Relaxed structures from a DFT study of the aqueous cleavage of the Si-N bond of Si(CH2SiH3)(OH)2-NHSiH3 (a cluster model of SiCN) by water (helped by NH3); 3 further explicit waters

They can include metastable forms and fragments. Learned potentials proposed many of the starting structures.

The reactants' complex (1 C, 22 H, 2 N, 6 O and 3 Si atoms, singlet), relaxed in B3LYP-D4 in a continuum of water:
34
pbc="F F F"
O -0.067 -0.483 -0.215
Si 0.033 0.738 -1.263
O -0.115 0.237 -2.845
C 1.684 1.61 -1.207
Si 2.277 2.101 0.494
N -1.258 1.84 -0.892
Si -2.398 1.732 0.394
O -2.029 -2.19 -0.586
N 0.024 -0.583 2.432
O 1.988 -2.154 -0.183
O 2.354 -2.244 2.513
O -2.366 -1.355 -3.169
H 0.164 0.333 2.868
H -0.927 -0.289 -3.041
H 2.451 0.957 -1.661
H 1.629 2.52 -1.831
H 2.544 0.906 1.338
H 1.269 2.933 1.204
H 3.539 2.889 0.43
H -1.369 2.645 -1.509
H -1.75 1.707 1.733
H -3.285 2.922 0.331
H -3.252 0.514 0.321
H -2.764 -1.873 -0.04
H -1.279 -1.538 -0.411
H -0.046 -0.48 1.36
H 0.835 -1.201 2.646
H -0.835 -0.998 2.805
H 1.217 -1.508 -0.236
H 2.717 -1.714 -0.645
H 2.245 -3.16 2.81
H 2.298 -2.283 1.522
H -2.351 -1.704 -2.24
H -3.176 -0.826 -3.227

The products' complex (1 C, 22 H, 2 N, 6 O and 3 Si atoms, singlet), relaxed in B3LYP-D4 in a continuum of water:
34
pbc="F F F"
O -0.678 0.075 -1.096
Si 0.415 -0.928 -0.388
O 0.193 -2.448 -0.959
C 2.15 -0.393 -0.762
Si 2.601 -0.13 -2.56
N -0.254 1.47 2.428
Si 1.253 2.34 2.596
O -1.803 -2.677 2.191
N -0.228 2.683 -1.135
O -2.343 -3.303 -0.47
O 0.138 -0.978 1.244
O -3.241 -0.814 -1.353
H -0.51 1.094 -1.103
H -0.71 -2.846 -0.833
H 2.334 0.557 -0.23
H 2.845 -1.135 -0.33
H 2.372 -1.361 -3.362
H 4.034 0.243 -2.699
H 1.789 0.963 -3.156
H -0.726 1.246 3.308
H 2.149 1.516 3.442
H 1.827 2.499 1.24
H 1.115 3.685 3.216
H -1.066 -2.08 1.912
H -0.763 3.198 -0.431
H -0.458 3.097 -2.042
H -0.944 1.907 1.812
H 0.759 2.884 -0.96
H -2.273 -3.173 0.504
H -2.784 -2.484 -0.797
H -0.003 -0.092 1.7
H -1.374 -3.394 2.682
H -3.485 -0.794 -2.291
H -2.33 -0.427 -1.314

An intermediate (1 C, 22 H, 2 N, 6 O and 3 Si atoms, singlet), relaxed in B3LYP-D4 in a continuum of water:
34
pbc="F F F"
O 1.738 -0.915 0.452
Si -0.032 -0.867 0.153
O 0.279 -1.012 -1.53
C -0.35 -2.502 1.059
Si -0.37 -2.386 2.919
N -0.066 0.709 0.953
Si -1.483 1.457 1.61
O -2.44 1.078 -2.203
N 0.045 2.306 -1.615
O 2.096 0.656 -2.743
O 3.329 1.089 -0.281
O -1.804 -0.566 -0.197
H 2.152 -1.712 0.092
H -0.535 -1.004 -2.053
H 0.457 -3.21 0.799
H -1.3 -2.972 0.75
H -1.545 -1.622 3.413
H -0.437 -3.735 3.551
H 0.85 -1.72 3.45
H 0.807 0.987 1.4
H -0.991 2.498 2.561
H -2.292 2.175 0.592
H -2.388 0.572 2.38
H -2.452 0.55 -3.015
H -2.261 0.423 -1.467
H 0.813 1.891 -2.184
H -0.879 1.987 -1.986
H 0.105 3.328 -1.611
H 2.695 0.852 -1.987
H 1.499 -0.041 -2.375
H 4.24 0.803 -0.116
H 2.753 0.334 0.041
H 0.13 1.926 -0.649
H -2.362 -1.354 -0.166

An intermediate (1 C, 22 H, 2 N, 6 O and 3 Si atoms, singlet), relaxed in B3LYP-D4 in a continuum of water:
34
pbc="F F F"
O -1.887 0.493 -0.581
Si -0.573 -0.309 0.24
O -0.521 -1.513 -0.942
C -1.416 -0.615 1.887
Si -1.168 0.784 3.105
N 1.144 -1.424 0.96
Si 1.045 -3.204 0.919
O -1.065 1.261 -3.103
N -0.252 3.432 -0.477
O 1.572 -1.607 -2.764
O 2.692 0.671 -1.541
O 0.53 0.935 0.185
H -2.285 1.243 -0.117
H 0.813 -1.612 -2.136
H -2.5 -0.718 1.718
H -1.081 -1.541 2.38
H 0.259 0.896 3.507
H -1.583 2.085 2.516
H -1.969 0.572 4.341
H 1.352 -1.072 1.9
H 1.965 -3.764 1.94
H -0.335 -3.621 1.239
H 1.455 -3.664 -0.422
H -1.374 1.015 -2.198
H -0.102 1.321 -3.02
H -1.268 3.532 -0.535
H 0.074 4.125 0.201
H 0.122 3.713 -1.387
H 1.958 0.815 -0.901
H 1.179 -1.392 -3.624
H 1.926 -1.098 0.382
H 2.391 -0.114 -2.049
H 0.187 1.854 -0.082
H -1.282 -1.48 -1.543

An intermediate (1 C, 22 H, 2 N, 6 O and 3 Si atoms, singlet), relaxed in B3LYP-D4 in a continuum of water:
34
pbc="F F F"
O 0.706 -0.72 0.727
Si -0.187 0.572 0.417
O -1.364 1.094 1.502
C 0.141 1.641 -1.091
Si -0.98 3.128 -1.25
N 1.094 1.742 1.57
Si 2.775 1.132 1.522
O 2.081 -1.943 -1.141
N -0.628 -1.646 -2.622
O -0.265 -2.672 2.105
O -1.577 -0.366 -0.554
O -2.674 -2.311 0.95
H 1.034 2.737 1.325
H -2.27 0.832 1.286
H 0.02 1.039 -2.006
H 1.181 2.007 -1.09
H -0.686 3.899 -2.489
H -0.801 4.054 -0.099
H -2.412 2.733 -1.297
H 0.724 1.687 2.525
H 3.656 2.23 1.997
H 3.145 0.809 0.132
H 2.911 -0.013 2.441
H 1.554 -1.474 -0.418
H 2.263 -2.825 -0.786
H -1.11 -2.526 -2.82
H -0.603 -1.115 -3.495
H 0.34 -1.873 -2.366
H 0.18 -3.481 1.811
H 0.154 -1.915 1.562
H -2.037 -1.064 -0.008
H -1.224 -0.873 -1.408
H -1.841 -2.53 1.45
H -3.298 -1.988 1.617
